Simulation summary

rev-vdW-DF2 predicts that W substituting for V in Ti5VC3 [Cmmm] (1 in 4) has a density of states within about 0.4 eV of the Fermi level of 0.652 states/eV per atom. r2SCAN+SOC gives a neutral Ru vacancy in Ga3RuZr2 [P63/mmc] (36-atom supercell) a density of states within about 0.4 eV of the Fermi level of 0.685 states/eV per atom. AM05 predicts that a neutral S vacancy (site 1 of 2) in Y8C3NS4 [R-3m] (32-atom supercell) has a density of states within about 0.4 eV of the Fermi level of 0.239 states/eV per atom. PBEsol gives a neutral Y-on-Rh antisite defect in Rh3Y2Si [R-3m] (24-atom supercell) a density of states within about 0.4 eV of the Fermi level of 0.538 states/eV per atom. HISS+SOC predicts that B6N3P2As [P3m1] has a density of states within about 0.4 eV of the Fermi level of 0.004 states/eV per atom. LDA gives Ga at the Co position in χ-Co3W (x_Ga = 5.56%) a density of states within about 0.4 eV of the Fermi level of 0.843 states/eV per atom, a net spin moment of the cell of 0.006 μB and a largest spin moment on one atom of 0.001 μB. optPBE-vdW gives IrNi2 [I4/mmm] a density of states within about 0.4 eV of the Fermi level of 1.783 states/eV per atom. TASK gives S substituting for O (next to 1 Mn) in Sr4RuMnO8 [Cmmm] (1 in 16) (remark: not the ground state) a density of states within about 0.4 eV of the Fermi level of 0.110 states/eV per atom, a net spin moment of the cell of 13.36 μB and a largest spin moment on one atom of 3.551 μB. MVS predicts that a neutral Np vacancy in NpAs2 [P4/nmm] (24-atom cell) has a density of states within about 0.4 eV of the Fermi level of 0.579 states/eV per atom, a spin polarisation near the Fermi level of 19.07 % and a largest spin moment on one atom of 3.096 μB. r2SCAN+D3(BJ) predicts that Ta at the Hf position (next to 6 Se) in SnHf2Se4Te2 [P3m1] (site fraction 1/8) has a density of states within about 0.4 eV of the Fermi level of 0.257 states/eV per atom. r2SCAN predicts that W substituting for V in a sheet of PtV2S6 (1 in 6) has a density of states within about 0.4 eV of the Fermi level of 0.255 states/eV per atom. PBEsol gives Si substituting for C (site 6 of 7) in Ta4Nb2VC7 [R3m] (14.3% Si) a density of states within about 0.4 eV of the Fermi level of 0.448 states/eV per atom.